Compound & Symmetry & System & Method & Remark & top zone-centre optical mode [cm-1] & experimental value \\
\hline
ordered BaAg3Al0.5Ga1.5 & P-6m2 & - & PET-OMat-S (machine-learned potential) & without LO-TO splitting & 240 & - \\
RuO2 & P42/mnm & +1.5% biaxial strain in the (110) plane & SevenNet-l3i5 (machine-learned potential) & without LO-TO splitting & 563 & unstrained RuO2 (rutile, P42/mnm): highest zone-centre phonon 715 cm⁻¹ (B2g, highest of Raman-active modes only, Raman scattering) \\
ordered Cd0.8Zn0.2Se0.4Te0.6 & R3m & on the lattice of Hg4ZnSe2Te3 & PET-OMat-S (machine-learned potential) & without LO-TO splitting & 179 & - \\
In2GaPSb2 & P-4m2 & - & PET-OMat-S (machine-learned potential) & without LO-TO splitting & 282 & - \\
Al5Hf & Cmmm & - & PET-MAD-S 1.6 (machine-learned potential) & without LO-TO splitting & 328 & - \\
HfNb3N4 & Pmmm & - & PET-OMAD-S (machine-learned potential) & without LO-TO splitting & 595 & - \\
AgCu5 & P4/mmm & -1.5% uniaxial strain along [110] & PBEsol & doubtful: the k-mesh, or the interpolation on it, may be too coarse; without LO-TO splitting & 250 & - \\
InLiSeTe & R3m & - & PBEsol & without LO-TO splitting & 349 & - \\
ordered Sr0.25Ca0.75Ge & Cm & +2% uniaxial strain along [100] & PBEsol & without LO-TO splitting & 214 & - \\
ordered Sr0.75Ca0.25Se2 & P2 & - & PBEsol & without LO-TO splitting & 231 & - \\
Tl2H2I3Br & Fmm2 & +0.5% biaxial strain in the (001) plane & PBEsol & without LO-TO splitting & 1132 & - \\
BiRhYLi & F-43m & - & PET-MAD-S 1.6 (machine-learned potential) & without LO-TO splitting & 300 & - \\
ordered CaAuAs0.5P0.5 & P3m1 & - & r2SCAN & doubtful; without LO-TO splitting & 232 & - \\
BeZnSi2P4 & I-4 & - & PBEsol & without LO-TO splitting & 568 & - \\
Ni2PtW & I-4m2 & - & PBEsol & without LO-TO splitting & 255 & - \\
AlCs2H5 & P4/mmm & - & r2SCAN & without LO-TO splitting & 1510 & - \\